Computed values

compound, symmetry, theory, result
Sc6CoZn3, P21/m, r²SCAN, principal EFG component V_zz at the Co site -2.75 ×10²¹ V/m²; η_Q(Co) 0.47; magnitude of C_Q(Co) 28.0 MHz; highest nuclear quadrupole resonance frequency of cobalt 5.86 MHz
Sr3In9Ga2, Immm, r²SCAN, principal EFG component V_zz at the Ga site 4.91 ×10²¹ V/m²; η_Q(Ga) 0.40; magnitude of C_Q(Ga) 20.3 MHz; highest nuclear quadrupole resonance frequency of gallium 10.4 MHz
Al3Sr2Zn5, P-4m2, r²SCAN, principal EFG component V_zz at the Sr site 2.05 ×10²¹ V/m²; η_Q(Sr) 0.20; magnitude of C_Q(Sr) 15.1 MHz; highest nuclear quadrupole resonance frequency of strontium 2.51 MHz
Cu3Ti2Zr3, Immm, r²SCAN, principal EFG component V_zz at the Ti site -1.92 ×10²¹ V/m²; η_Q(Ti) 0.39; magnitude of C_Q(Ti) 11.4 MHz; highest nuclear quadrupole resonance frequency of titanium 2.41 MHz